Simulation summary

| Formula | Space group | System | Functional | Remark | Result |
|---|---|---|---|---|---|
| orthorhombic Cr2Te2O9 | Fdd2 | - | PBE+U | - | net magnetization 0.2 Bohr magnetons per atom |
| NbWS2Se2 | - | 2D sheet, under an in-plane biaxial strain of -1.5% | LDA | doubtful | vacuum work function 6.0 eV |
| SnSiO4 | C2 | +1.6% uniaxial strain along [010] | PBEsol | - | ΔE vs. the undeformed cell 0.339 meV per atom; σ (uniaxial, tension positive) 0.461 GPa |
| tetragonal Ti3Ag5 | P4/mmm | - | PBE | - | net magnetization 0.2 Bohr magnetons per atom |
| tetragonal SrCaTi2O6 | P4/mmm | - | r2SCAN | - | calculated E_gap 2.3 eV |
| orthorhombic TiC2O6 | C222 | - | SevenNet-l3i5 (machine-learned potential) | without LO-TO splitting | highest Γ-point phonon frequency 1261 cm⁻¹ |
| orthorhombic Rb2Ni3S4 | Fmmm | -1.5% strain applied along the [010] axis | PBEsol | - | longest S bond length in the first coordination shell 2.187 Å; avg. transverse strain εT 0.553 % |
| trigonal Al2NCl | P3m1 | at the lattice parameters of Ga2NCl | rVV10 | doubtful | density of states N(E) averaged over approximately EF ± 0.4 eV 0.100 states/eV per atom |